First-principles data

Formula	Space group	Method	Remark	Relative energy vs. the Pca21 polymorph [meV per atom]
CoAsS	P213	DFT (LDA)	doubtful: it includes the strain energy of another functional's geometry	2.54